Simulation summary

With AM05, we obtain for the (010) surface plane of M'-TaYO4 (5.4 Å film) an E_vac − E_CBM of 2.81 eV. Calculations on the (11-20) surface plane of Ga2NAs (P3m1) (3.6 Å film) with GGA-PBEsol yield an E_vac − E_CBM of 3.28 eV. With HSEsol, we obtain for a sheet of PtS2 (P-3m1) (5 layers) an E_vac − E_CBM of 4.98 eV. With HSE06@PBE, we obtain for the (10-10) surface plane of Zn3SnMg2S3Se3 (P31m) (6.0 Å film) an E_vac − E_CBM of 3.41 eV.